DFT results

Formula	Case	Method	Remark	Result
clean Ta(110)	C atom (bonded to 2 H, O and C) of intact adsorbed EtOH, surface coverage 0.81 nm⁻²	r2SCAN+rVV10	at best metastable, as a reacted form is lower	bond length C-H 1.09 Å; bond length C-O 1.48 Å; bond length C-C 1.50 Å; height above the adsorbate-free surface's top heavy atom 3.1 Å
β-Si3N4(0001) with 6.0 NH2 and 6.0 NH per nm²	C atom (in a molecule with no bond to the surface; bonded to 3 H and C; one of 6 alike) of intact adsorbed SiH2(NHtBu)2, coverage 0.67 per nm²	r2SCAN+rVV10	-	bond length C-H 1.09 Å; bond length C-C 1.52 Å; height above the adsorbate-free surface's top heavy atom 2.7 Å
hydroxylated m-ZrO2(-111) slab with 4.5 bridge-bonded OH per nm² of surface	C atom (bonded to H, N and C) of intact adsorbed pyrrole, surface coverage 0.75 nm⁻²	r2SCAN+rVV10	-	bond length C-H 1.08 Å; bond length C-N 1.36 Å; bond length C-C 1.38 Å; height above the adsorbate-free surface's top heavy atom 2.1 Å
am-HfO2 with a surface F concentration of 6.7 at./nm²	C atom (bonded to H and 2 C) of intact adsorbed acetylacetone (enol), surface coverage 0.84 nm⁻²	r2SCAN+rVV10	one small patch, and a learned potential made the glass; the surface is metastable, as it has a lower form	bond length C-H 1.08 Å; shortest bond length C-C 1.38 Å; longest bond length C-C 1.41 Å; height above the adsorbate-free surface's top heavy atom 0.0 Å
unpassivated Si(111) surface in the 2×2 adatom–rest-atom structure	C atom (in CH3; bonded to 3 H, and to Si of the surface) of reacted AlMe3 (split into C2H6Al (on Si) and CH3 (on Si)), surface coverage 0.65 nm⁻²	r2SCAN+rVV10	the real surface's full reconstruction is left out; other products may be lower	bond length C-H 1.09 Å; bond length C-Si (to the surface) 1.89 Å; height above the adsorbate-free surface's top heavy atom 0.8 Å
bare β-Ga2O3(010)	C atom (in C2H6Al; bonded to 3 H and Al, and to Ga of the surface) of reacted AlMe3 (split into C2H6Al (on Ga and O) and CH3 (on Ga)), coverage 0.73 per nm²	r2SCAN+rVV10	the surface is metastable, as it has a lower form; other products may be lower	bond length C-H 1.10 Å; bond length C-Al 2.13 Å; bond length C-Ga (to the surface) 2.10 Å; height above the adsorbate-free surface's top heavy atom 1.8 Å
α-cristobalite SiO2(101) slab terminated by 2.4 Me3SiO and 2.4 OH groups per nm² of surface	C atom (in a molecule with no bond to the surface; bonded to H and 2 N; C-N 1.32 to 1.35 Å) of intact adsorbed 1,2,4-triazole, surface coverage 0.61 nm⁻²	r2SCAN+rVV10	one of several forms of this termination	bond length C-H 1.08 Å; height above the adsorbate-free surface's top heavy atom -0.2 Å
Si0.5Ge0.5(100), with OH on each dimer's Si and H on its Ge, on alternate sides of the row	C atom (in C2H6Al; bonded to 3 H and Al; one of 2 alike) of the adsorbed product of the step O-H* + AlMe3 → O-AlMe2* + CH4, coverage 0.82 per nm²	r2SCAN+rVV10	one random arrangement of the alloy; the product may have lower forms	bond length C-H 1.09 Å; bond length C-Al 1.94 Å; height above the adsorbate-free surface's top heavy atom 1.9 Å